DFT results

Calculations on the Σ7 (321)[-111] symmetric tilt grain boundary in fcc Ag with r2SCAN meta-GGA yield a minimum Ag-Ag internuclear distance of 2.69 Å.